Calculated properties

| compound | symmetry | method | result |
|---|---|---|---|
| orthorhombic AlSrH4Cl | Pmmn | GGA-PBE | density 2.48 g/cm³; energy above competing phases 66 meV/atom; cohesive energy 2.86 eV/atom |
| CsIrGe | P4/nmm | GGA-PBE | density 5.90 g/cm³; cohesive energy 4.19 eV/atom; states at Fermi level 0.31 per eV per atom |
| monoclinic Ni2SmCa2 | C2/m | r²SCAN | density 4.54 g/cm³; energy above competing phases 38 meV/atom; states at Fermi level 0.60 per eV per atom |
| monoclinic Hf3Al4S12 | C2/m | r2SCAN+rVV10 | density 3.99 g/cm³; energy above competing phases 41 meV/atom; cohesive energy 5.26 eV/atom |
| orthorhombic SnAg3KS4 | I222 | r²SCAN | density 4.90 g/cm³; energy above competing phases 21 meV/atom; cohesive energy 3.24 eV/atom |
| cubic antiperovskite K3OI | - | r2SCAN+rVV10 | density 2.99 g/cm³; energy above competing phases -4 meV/atom; cohesive energy 2.85 eV/atom |
| cubic Pd4SrRb | F-43m | r²SCAN | density 8.07 g/cm³; energy above competing phases 39 meV/atom; cohesive energy 3.49 eV/atom; states at Fermi level 0.48 per eV per atom |
| monoclinic Pb6HBr13 | C2/m | r2SCAN+rVV10 | density 6.15 g/cm³; cohesive energy 2.79 eV/atom |